crystal; system; functional; remark; result
W on an Al site at the Σ7 (321)[-111] symmetric tilt grain boundary of CsCl-structured RuAl; solute on the roomiest Al site, 1.00 nm² of boundary per solute atom; r²SCAN; not checked against measurements; bulk-to-segregation-site energy difference for the solute, substitutional in bulk RuAl as reference (negative = exothermic segregation) 0.38 eV
Mg in place of Ru at the RuAl(110) / TiN(111) (Ti-terminated) coincidence interface; on the most open Ru position, 1 solute per 1.64 nm², 13:21 surface-cell ratio, 11.3° in-plane rotation, TiN under 1.7% and -1.2% strain; r²SCAN; "not checked against measurements; an idealized interface, with no sites tried inside the TiN"; bulk-to-segregation-site energy difference for the solute, substitutional in bulk RuAl as reference (negative = exothermic segregation) 0.51 eV
Mo occupying Al sites at the coincidence-lattice interface of RuAl(110) against Ta-terminated TaN(0001) (WC structure); solute coverage 1 atom per 1.51 nm², 6:10 coincidence cell, 24.7° rotation, TaN strained 1.6% and -0.5%; GGA-PBEsol; "not checked against measurements; an idealized interface, with no sites tried inside the TaN"; solute segregation energy to the energetically preferred site from a substitutional site in bulk RuAl (negative if bound) 0.06 eV
Si on the Al site at the coincidence interface between RuAl(110) and O-terminated α-quartz SiO2(0001); solute coverage 1 atom per 1.26 nm², 10:6 coincidence cell, 0° rotation, SiO2 strained 1.1% and -1%; r²SCAN; "not checked against measurements; an idealized interface, with no sites tried inside the SiO2; the partner has distorted; may not be fully relaxed; the host has moments that may be an artifact; the interface was relaxed in a higher electronic state"; solute segregation energy to the energetically preferred site from a substitutional site in bulk RuAl (negative if bound) 0.00 eV